Compound & Symmetry & System & Theory & Result \\
\hline
HfO2 & P42/nmc & (101) surface, 14.6 Å film & HISS+SOC & ionization potential 8.39 eV \\
CoPt6Ni5 & #123 & neutral nickel monovacancy (site 2 of 3), simulation box of 48 atoms & r2SCAN & density of electronic states g(E) within roughly 0.4 eV on either side of the Fermi level 0.947 states/eV per atom; spin polarization near the Fermi level -57.94 %; net spin magnetisation per cell 34.87 μ_B; largest atomic spin magnetic moment 2.225 μ_B \\
InAlTe3 & #9 & (010) facet, slab thickness = 12.9 Å & r2SCAN+D3(BJ)-ATM & surface energy per unit area 0.42 J/m^2 \\
Mg3ZnO4 & #12 & neutral oxygen monovacancy (site 3 of 4), simulation box of 32 atoms & r2SCAN & average outward relaxation of the first-neighbor shell around the defect 0.021 Å; maximum host-atom displacement Δr_max 0.074 Å \\